Calculated properties

baddeleyite-type hafnia, copper in an interstitial position neighboring strontium substituting for hafnium, charge 0, spin 1/2, about C1 symmetry, nucleus: O with 1 Cu at 1.90 Å, 2 Hf at 2.11 to 2.12 Å and 1 Sr at 2.42 Å, 1.9 Å from the atom with the most spin by HSE06 → p-orbital spin population in the atom's PAW sphere 0.077 electrons
ordered Hf0.5Zr0.5O2 in Pc, lanthanum substituting for zirconium neighboring aluminum substituting for zirconium, polar orthorhombic phase, Hf and Zr in alternate (001) planes, charge -1, spin 1/2, about C1 symmetry, nucleus: O with 2 Zr at 2.06 to 2.15 Å and 1 Hf at 2.13 Å, 2.65 Å from the atom with the most spin by HSE06 (remark: this charge is never the stable one) → p-orbital spin population in the atom's PAW sphere 0.027 electrons
hexagonal boron nitride, boron on the nitrogen site neighboring aluminum substituting for boron, at the measured lattice, charge +1, spin 1/2, about Cs symmetry, nucleus: N with 3 B at 1.45 to 1.47 Å, 2.41 Å from the atom with the most spin, mean of 2 alike by HSE06 → p-orbital spin population in the atom's PAW sphere 0.019 electrons
theta-aluminum oxide, hydrogen in an interstitial position neighboring a missing aluminum atom, charge 0, spin 1, on the Al site with 4 O at a mean 1.77 Å, about C1 symmetry, nucleus: O with 3 Al at 1.80 to 1.94 Å, 4.78 Å from the atom with the most spin by HSE06 → p-orbital spin population in the atom's PAW sphere 0.393 electrons